DFT results

crystal	symmetry	system	theory	remark	result
PbBi4Te7	P-3m1	conduction electrons	r²SCAN + spin-orbit coupling	The undoped crystal's own electrons and holes change the coefficient by 10 μV/K or more up to 10¹⁹ per cm³ at 300 K, up to 10¹⁹ at 600 K and up to 10²⁰ at 900 K, and the second set's often at heavier doping and lower temperature too. Those values, of which some even have their sign reversed, hang on the gap, and on giving electrons and holes the same relaxation time. r2SCAN usually makes a gap too narrow. HSE06 gives these bands a gap of 0.07 eV	maximum power factor divided by relaxation time at 300 K 5.8 ×10¹⁰ W/(m K² s); maximum power factor divided by relaxation time at 600 K 16 ×10¹⁰ W/(m K² s); maximum power factor divided by relaxation time at 900 K 27 ×10¹⁰ W/(m K² s)
X2-lutetium monosilicate	C2/c	p-type carriers	r²SCAN + spin-orbit coupling	The holes are so heavy that they may hop rather than move in bands, which the calculation assumes	maximum power factor divided by relaxation time at 900 K 8.9 ×10¹⁰ W/(m K² s)
CdIn4Sb4Se	R3m	p-type carriers	HSE06 + spin-orbit coupling	-	maximum power factor divided by relaxation time at 300 K 2.5 ×10¹⁰ W/(m K² s); maximum power factor divided by relaxation time at 600 K 7.3 ×10¹⁰ W/(m K² s); maximum power factor divided by relaxation time at 900 K 14 ×10¹⁰ W/(m K² s)
Bi4SiSe7	P-3m1	p-type carriers	r²SCAN + spin-orbit coupling	The undoped crystal's own electrons and holes change the coefficient by 10 μV/K or more up to 10¹⁹ per cm³ at 300 K, up to 10²⁰ at 600 K and up to 10²¹ at 900 K, and the second set's often at heavier doping and lower temperature too. Those values, of which some even have their sign reversed, hang on the gap, and on giving electrons and holes the same relaxation time. r2SCAN usually makes a gap too narrow. HSE06 gives these bands a gap of 0.22 eV	maximum power factor divided by relaxation time at 300 K 18 ×10¹⁰ W/(m K² s); maximum power factor divided by relaxation time at 600 K 24 ×10¹⁰ W/(m K² s); maximum power factor divided by relaxation time at 900 K 18 ×10¹⁰ W/(m K² s)
Sb4O5Br2	P21/c	holes	HSE06 + spin-orbit coupling	-	maximum power factor divided by relaxation time at 300 K 11 ×10¹⁰ W/(m K² s); maximum power factor divided by relaxation time at 600 K 25 ×10¹⁰ W/(m K² s); maximum power factor divided by relaxation time at 900 K 37 ×10¹⁰ W/(m K² s)
GeSiSe3	C2/m	electrons	r²SCAN + spin-orbit coupling	The undoped crystal's own electrons and holes change the coefficient by 10 μV/K or more up to 10¹⁸ per cm³ at 900 K, and the second set's often at heavier doping and lower temperature too. Those values hang on the gap, and on giving electrons and holes the same relaxation time. r2SCAN usually makes a gap too narrow. HSE06 gives these bands a gap of 1.55 eV	maximum power factor divided by relaxation time at 300 K 7.6 ×10¹⁰ W/(m K² s); maximum power factor divided by relaxation time at 600 K 26 ×10¹⁰ W/(m K² s); maximum power factor divided by relaxation time at 900 K 47 ×10¹⁰ W/(m K² s)
Bi2Ge2Te5	R3m	conduction electrons	r²SCAN + spin-orbit coupling	The undoped crystal's own electrons and holes change the coefficient by 10 μV/K or more up to 10²⁰ per cm³ at 300 K, up to 10²⁰ at 600 K and up to 10²¹ at 900 K, and the second set's often at heavier doping and lower temperature too. Those values, of which some even have their sign reversed, hang on the overlap, and on giving electrons and holes the same relaxation time. r2SCAN can close a real gap. HSE06 gives these bands no gap	peak relaxation-time-normalized power factor at 300 K with S at least 100 μV K⁻¹ in absolute value 11 ×10¹⁰ W/(m K² s)
RbSbS2	P-1	holes	HSE06 + spin-orbit coupling	-	maximum power factor divided by relaxation time at 600 K 12 ×10¹⁰ W/(m K² s); maximum power factor divided by relaxation time at 900 K 15 ×10¹⁰ W/(m K² s)
Ag3VSe2S2	Cmm2	conduction electrons	HSE06 + spin-orbit coupling	The electrons are so heavy that they may hop rather than move in bands, which the calculation assumes	maximum power factor divided by relaxation time at 300 K 18 ×10¹⁰ W/(m K² s); maximum power factor divided by relaxation time at 600 K 24 ×10¹⁰ W/(m K² s); maximum power factor divided by relaxation time at 900 K 24 ×10¹⁰ W/(m K² s)
Ba2AuInO4	P4/mmm	p-type carriers	HSE06 + spin-orbit coupling	-	maximum power factor divided by relaxation time at 300 K 6.3 ×10¹⁰ W/(m K² s)
La4Ga2O9 cuspidine	-	p-type carriers	r²SCAN + spin-orbit coupling	The holes are so heavy that they may hop rather than move in bands, which the calculation assumes	maximum power factor divided by relaxation time at 300 K 3.6 ×10¹⁰ W/(m K² s); maximum power factor divided by relaxation time at 600 K 4.3 ×10¹⁰ W/(m K² s); maximum power factor divided by relaxation time at 900 K 4.1 ×10¹⁰ W/(m K² s)
Zr3Al4C6	R-3m	p-type carriers	HSE06 + spin-orbit coupling	-	maximum power factor divided by relaxation time at 300 K 0.066 ×10¹⁰ W/(m K² s); maximum power factor divided by relaxation time at 600 K 0.075 ×10¹⁰ W/(m K² s); maximum power factor divided by relaxation time at 900 K 0.057 ×10¹⁰ W/(m K² s)